r2SCAN gives La6Co2Ge (Immm) a shortest La–Co bond length of 2.45 Å, a shortest Co–Ge bond length of 2.78 Å and a shortest La–Ge bond length of 3.10 Å.

r2SCAN+U predicts that monoclinic Au2NiGeO4 (P2/m) has an average volume per atom of 12 Å³ per atom.